| Compound | Symmetry | Functional | Result |
|---|---|---|---|
| MgPtPdSn | F-43m | GGA-PBEsol | electronic DOS in a window of about ±0.2 eV centered on the Fermi energy 0.361 states/eV per atom; Fermi-surface average of vF 9.261 10⁵ m/s; G_VRH 33.77 GPa; E_VRH 93.83 GPa; elastic constant C11 155.3 GPa; elastic constant C12 134.5 GPa |
| W2ZnS4 | Fd-3m | HSE06 hybrid DFT | polycrystalline P-wave velocity 4.801 km s⁻¹; polycrystalline shear wave velocity 2.177 km s⁻¹; ΘD (elastic) 279.8 K |